## Au3Sn6Bi2Sb (C2/m)
WC results
remark: doubtful: it includes the strain energy of another functional's geometry
mixing enthalpy with respect to R-3m AuSn₂Sb and R-3m AuSn₂Bi: 1.201 meV per atom

## hexagonal lanthanum nickel antimonide LaNiSb (P6₃/mmc, #194)
DFT (LDA) results
atomic volume: 22.4 Å^3/atom

## rhombohedral cesium lanthanum telluride CsLaTe₂ (R3m, #160)
hybrid DFT (HSE06) results
effective mass of electrons: 0.57 mₑ

## trigonal Li₂GaO₂F (P-3m1, #164)
DFT (PBEsol) results
Hill shear modulus: 71.38 GPa
polycrystalline Young's modulus (Hill): 176.7 GPa
c11: 273.8 GPa
c12: 80.16 GPa
c13: 38.02 GPa

## Pt8NiAg (P2/m)
PBEsol+SOC results
magnetic moment: 0.11 Bohr magnetons per atom

## Hg4ZnS5 (R3m)
PET-MAD-S 1.6 (machine-learned potential) results
remark: without LO-TO splitting
ω_max(Γ): 317 cm-1

## tetragonal Ge₂W (I4/mmm, #139)
r2SCAN+rVV10 results
enthalpy of formation: 0.07 eV per atom

## trigonal PbGe₃Si₈ (P3m1, #156)
r2SCAN+SOC results
remark: doubtful: it includes the strain energy of another functional's geometry
enthalpy of formation: 0.12 eV per atom

## tetragonal Pt-Pd-In compound PtPd₂In₃ (P4/mmm, #123)
PET-MAD-S 1.6 (machine-learned potential) results
Hill shear modulus: 20.70 GPa
polycrystalline Young's modulus (Hill): 58.66 GPa
c11: 120.6 GPa
c12: 116.1 GPa
c13: 113.5 GPa
c33: 128.2 GPa

## tetragonal rubidium gold fluoride Rb₂AuF₅ (P4/mmm, #123)
hybrid DFT (HSE06) results
theoretical direct band gap: 2.408 eV
c11: 30.53 GPa
c12: 5.35 GPa
c13: 6.05 GPa
c33: 50.82 GPa
c44: -40.12 GPa

## trigonal zirconium platinum sulfide Zr₂PtS₆ (P-3m1, #164)
HSE06+D3 results
a: 3.608 Å
unit-cell edge length c: 17.21 Å
density ρ: 4.877 g/cm^3
nearest-neighbor distance averaged over all atoms: 2.493 Å
shortest bond length from Pt to its first coordination sphere: 2.388 Å
longest Pt–neighbour distance in the first coordination sphere: 2.388 Å

## cubic yttrium indium nitride Y₃InN (Pm-3m, #221), biaxially strained by +2.25% in the (001) plane, cell otherwise fixed
DFT (PBEsol) results
ρ0λ along c: 24.37 10⁻¹⁶ Ω m²
total energy per atom referenced to zero strain: 15.18 meV per atom
average in-plane normal stress (+ tensile, − compressive): 4.699 GPa